DFT results

| Formula | Symmetry | Functional | Result |
|---|---|---|---|
| Fe₂OCl₄ | C2/m | r2SCAN+rVV10 | volumetric mass density 2.50 g/cm³; energy relative to competing phases 91 meV/atom; cohesive energy 3.76 eV/atom |
| KGeBr₃ | P2₁3 | DFT (r2SCAN) | volumetric mass density 3.08 g/cm³; energy relative to competing phases 19 meV/atom; cohesive energy 2.90 eV/atom |
| VO(PO₄) | P4/n | r2SCAN+rVV10 | volumetric mass density 3.41 g/cm³; energy relative to competing phases 21 meV/atom; cohesive energy 5.70 eV/atom |
| strontium zirconium nitride (SrZrN₂) | R3̄m | DFT (r2SCAN) | volumetric mass density 5.89 g/cm³; energy relative to competing phases 7 meV/atom |